Task: estimate the BEEF-vdW result for Cl substituting for Se (site 1 of 2) in 3R-niobium(IV) selenide (1 in 32) (remark: doubtful: the cells may differ in a second way, such as a distortion that only some of them made, so their differences needn't come from the stated change).
Answer: D(E) averaged from about 0.4 eV below to about 0.4 eV above EF 0.671 states/eV per atom

Q: What does r2SCAN meta-GGA give for Ge substituting for C in hexagonal Ti3C2Si [P6_3/mmc] (1 in 16)?
A: The D(E) averaged from about 0.4 eV below to about 0.4 eV above EF is 0.315 states/eV per atom.

Q: What does rMS-RPBEl give for a neutral Sc-on-Au antisite defect (8-fold site) in tetragonal Sc5RhAu4 [P4/mmm] (40-atom cell)?
A: The D(E) averaged from about 0.4 eV below to about 0.4 eV above EF is 0.710 states/eV per atom.

Task: estimate the SOGGA11 result for the neutral As vacancy in tetragonal Ba4As [I4/m] (25-atom cell).
Answer: D(E) averaged from about 0.4 eV below to about 0.4 eV above EF 1.169 states/eV per atom

Q: What does DFT (PBEsol) give for a neutral Sc interstitial in tetragonal Sc2Pt4AlSi3 [P-4m2] (40-atom cell)?
A: The D(E) averaged from about 0.4 eV below to about 0.4 eV above EF is 0.508 states/eV per atom.

Q: What does MS0 give for hexagonal ScTi3In3 [P6_3/m]?
A: The D(E) averaged from about 0.4 eV below to about 0.4 eV above EF is 0.920 states/eV per atom.

Task: estimate the HSE06 hybrid DFT result for the neutral Hf vacancy (next to 1 Cu and 7 Zn) in monoclinic Hf6CuZn5 [C2/m] (24-atom cell).
Answer: D(E) averaged from about 0.4 eV below to about 0.4 eV above EF 0.605 states/eV per atom

Q: What does HSE06 hybrid DFT give for Cd substituting for Pd (next to 6 Al and 7 Pd) in orthorhombic Pd5Al3 [Pbam] (10% Cd)?
A: The D(E) averaged from about 0.4 eV below to about 0.4 eV above EF is 0.280 states/eV per atom.

Q: What does DFT (PBEsol) give for MgZr2ScRu2 [I4mm]?
A: The D(E) averaged from about 0.4 eV below to about 0.4 eV above EF is 0.667 states/eV per atom and the enthalpy of mixing ΔH_mix from the P4/mmm end members MgSc3Ru2 and MgZr3Ru2 is -2.692 meV/atom.

Q: What does mBEEF give for a neutral Mg vacancy (12-fold site) in Ba2Mg17 [R-3m] (38-atom cell)?
A: The D(E) averaged from about 0.4 eV below to about 0.4 eV above EF is 0.504 states/eV per atom.

Q: What does r2SCAN+SOC give for a neutral Ti-on-Si antisite defect in hexagonal TiPtSi [P6_3mc] (36-atom cell)?
A: The D(E) averaged from about 0.4 eV below to about 0.4 eV above EF is 0.493 states/eV per atom.

Q: What does BLYP give for the neutral Au vacancy in rhombohedral Mg4RhPd2Au [R-3m] (32-atom cell)?
A: The D(E) averaged from about 0.4 eV below to about 0.4 eV above EF is 0.370 states/eV per atom.

Q: What does HSE06 hybrid DFT give for As substituting for Ge in BaAuGe [P213] (1 in 8)?
A: The D(E) averaged from about 0.4 eV below to about 0.4 eV above EF is 0.378 states/eV per atom.

Q: What does r2SCAN meta-GGA give for monoclinic Sr2Pd6Sn [C2/m]?
A: The D(E) averaged from about 0.4 eV below to about 0.4 eV above EF is 0.327 states/eV per atom, the GH is 31.86 GPa, the VRH-averaged elastic modulus E is 86.13 GPa, the Voigt-Reuss-Hill Poisson ratio ν_VRH is 0.352, the polycrystalline longitudinal sound velocity is 4.037 km/s and the polycrystalline transverse sound velocity is 1.932 km/s.

Task: estimate the r2SCAN meta-GGA result for Ru substituting for Rh in ThCr2Si2-type BaRh2As2 (25% Ru).
Answer: D(E) averaged from about 0.4 eV below to about 0.4 eV above EF 0.535 states/eV per atom

Task: estimate the DFT (PBEsol) result for a neutral C interstitial defect in cubic TaIr7 [Fm-3m] (32-atom cell).
Answer: D(E) averaged from about 0.4 eV below to about 0.4 eV above EF 0.696 states/eV per atom

Q: What does HSE06 hybrid DFT give for Ru5Rh [C2/m]?
A: The D(E) averaged from about 0.4 eV below to about 0.4 eV above EF is 0.686 states/eV per atom.

Task: estimate the MS1 result for monoclinic Ta3NbN5 [Cm].
Answer: D(E) averaged from about 0.4 eV below to about 0.4 eV above EF 0.189 states/eV per atom

Q: What does HSE06 hybrid DFT give for monoclinic In6N2P3Sb [Pm]?
A: The D(E) averaged from about 0.4 eV below to about 0.4 eV above EF is 0.070 states/eV per atom.

Task: estimate the r2SCAN meta-GGA result for tetragonal Cs3NaLa2Ru2O12 [P-4m2].
Answer: D(E) averaged from about 0.4 eV below to about 0.4 eV above EF 0.539 states/eV per atom and enthalpy of mixing ΔH_mix from the Fm-3m end members Cs2LaRuO6 and Na2LaRuO6 1.750 meV/atom

Task: estimate the DFT (PBEsol) result for a neutral F interstitial defect in orthorhombic IrIn2O6 [Pnnm] (36-atom cell).
Answer: D(E) averaged from about 0.4 eV below to about 0.4 eV above EF 0.525 states/eV per atom

Task: estimate the DFT-LDA result for Mg substituting for In in tetragonal AuAgIn [I4mm] (20% Mg).
Answer: D(E) averaged from about 0.4 eV below to about 0.4 eV above EF 0.293 states/eV per atom

Task: estimate the r2SCAN meta-GGA result for hexagonal NbWIr6 [P-6m2].
Answer: D(E) averaged from about 0.4 eV below to about 0.4 eV above EF 0.442 states/eV per atom

Task: estimate the DFT (PBEsol) result for Pb substituting for Fe in L12 Fe3Pt [Pm-3m] (1 in 24).
Answer: D(E) averaged from about 0.4 eV below to about 0.4 eV above EF 1.158 states/eV per atom, spin polarization near the Fermi level -25.06 %, total magnetic moment per cell 60.74 μ_B and highest spin magnetic moment among all atomic sites 2.775 μ_B